Computed values

The (101) surface plane of Gd2CoAl4Ge2 [I4/mmm, no. 139] (film thickness 8.0 Å) was studied in HSE (remark: doubtful: it includes the strain energy of another functional's geometry), where its E_surf equals 1.49 J/m2. CoPtNi2Al4 [I4/mmm] was studied in GGA-PBEsol, where its lattice constant a equals 5.878 Å and its unit cell dimension c equals 5.742 Å. Cd incorporated on the Al sublattice (11-fold site) in Ni6ZnAl8 [R-3, no. 148] (site fraction 1/16) was studied in rMS-RPBEl (remark: doubtful: it includes the strain energy of another functional's geometry), where its substitution energy E_sub equals 1.44 eV. Cr incorporated on the Co sublattice in Ta2Co [I4/mcm, no. 140] (site fraction 1/8) was studied in r²SCAN, where its density of states within about 0.4 eV of the Fermi energy equals 0.957 states/eV per atom. Au substituting for Ni in HfCoNiSi3 [R3m] (1 in 4) was studied in GGA-PBEsol, where its density of states within about 0.4 eV of the Fermi energy equals 0.445 states/eV per atom. Sr2Ni4Mg5Zn [Cmmm] was studied in r2SCAN-L (remark: doubtful: the cell and its end members may not have kept one structure), where its mixing enthalpy with respect to P6/mmm SrNi2Zn3 and P6/mmm SrNi2Mg3 equals -0.273 meV per atom. Mo incorporated on the Ti sublattice (next to 8 Al and 4 Ti) in Ti3InAl2 [P4/mmm, no. 123] (site fraction 1/12) was studied in PBEsol+DMFT, where its largest persistent d-electron local moment in the paramagnet equals 0.343 μ_B and its maximum short-time (τ = 0) d-shell moment equals 1.739 μ_B. Os incorporated on the Fe sublattice (next to 3 Co, 7 Fe and 4 Ga) in Fe4CoGa2 [R-3m, no. 166] (site fraction 1/16) was studied in GGA-PBEsol, where its density of states within about 0.4 eV of the Fermi energy equals 0.869 states/eV per atom, its near-E_F spin polarization equals 3.62 % and its largest atomic spin magnetic moment equals 2.221 μ_B.